Calculated properties

Calculations on La on Hf's site next to Sn on Hf's site in monoclinic HfO2 in P21/c (in its lowest form at each charge) with HSE06 (remark: the supercell may bias an open shell's anisotropy; not checked against measurements) yield a transition level above the valence band top at a hydrostatic volume change of -1.5% (0/-1) of 1.008 eV, a transition level above the valence band top at a hydrostatic volume change of +1.5% (0/-1) of 0.988 eV, a transition level above the valence band top at -2% biaxial strain in the (001) plane (0/-1) of 1.102 eV, a transition level above the valence band top at +2% biaxial strain in the (001) plane (0/-1) of 0.929 eV, a transition level above the valence band top at -1% strain under uniaxial stress along [100] (0/-1) of 1.059 eV and a transition level above the valence band top at +1% strain under uniaxial stress along [100] (0/-1) of 0.922 eV. Calculations on substitutional oxygen on the carbon site paired with substitutional sulfur on the carbon site in 4H-SiC (lowest formation energy configuration for each q) with HSE06 (remark: its two charges lie on unlike sites or axes; not checked against measurements) yield a transition level above the valence band top at a hydrostatic volume change of -1.5% (+1/0) of 2.995 eV, a transition level above the valence band top at a hydrostatic volume change of +1.5% (+1/0) of 2.860 eV, a transition level above the valence band top at -1% strain under uniaxial stress along [100] in the most favourable orientation (+1/0) of 2.940 eV and a transition level above the valence band top at +1% strain under uniaxial stress along [100] in the most favourable orientation (+1/0) of 2.882 eV. With HSE06, we obtain for substitutional vanadium on the aluminum site in 2H-AlN (lowest formation energy configuration for each q) (remark: not checked against measurements) a transition level above the valence band top at a hydrostatic volume change of -1.5% (+2/+1) of 1.332 eV, a transition level above the valence band top at a hydrostatic volume change of +1.5% (+2/+1) of 1.319 eV, a transition level above the valence band top at -2% biaxial strain in the (001) plane (+2/+1) of 1.524 eV, a transition level above the valence band top at +2% biaxial strain in the (001) plane (+2/+1) of 1.129 eV, a transition level above the valence band top at -1% strain under uniaxial stress along [100] (+2/+1) of 1.357 eV and a transition level above the valence band top at +1% strain under uniaxial stress along [100] (+2/+1) of 1.294 eV. With HSE06, we obtain for substitutional aluminum on the silicon site paired with a silicon antisite on the nitrogen site in beta-Si3N4 (lowest formation energy configuration for each q) (remark: the pair may not be bound; its two charges lie on unlike sites or axes; not checked against measurements) a transition level above the valence band top at a hydrostatic volume change of -1.5% (0/-2) of 3.649 eV, a transition level above the valence band top at a hydrostatic volume change of +1.5% (0/-2) of 3.751 eV, a transition level above the valence band top at -2% biaxial strain in the (001) plane (0/-2) of 3.225 eV, a transition level above the valence band top at +2% biaxial strain in the (001) plane (0/-2) of 4.163 eV, a transition level above the valence band top at -1% strain under uniaxial stress along [100] in the most favourable orientation (0/-2) of 3.601 eV and a transition level above the valence band top at +1% strain under uniaxial stress along [100] in the most favourable orientation (0/-2) of 3.735 eV.